Simulation summary

Crystal  Space group  Method  N(E_F) [per eV per atom]
Rh2ScCa  P4/mmm  r2SCAN  0.34
CoFe8Y3  R-3m  r2SCAN  0.46
PdRh4Ti5  Pmmm  r2SCAN  0.95
InCo2Zr2  Cmmm  r2SCAN  0.51